First-principles data

unsupported (110) slab of rutile TiO2 (space group P42/mnm) containing 6 cation layers, 2×1 cell, bare, doped with 2 N for O and 1 O vacancy per 38 Å² cell, dopants in the outermost cation layer / PBEsol on r²SCAN+rVV10 geometries (remark: not checked against measurements) / solution energy (taking up NH3 and giving off H2O) 2.237 eV per N / change on doping in the vacuum-level step (face near the dopants minus far face) -0.72 eV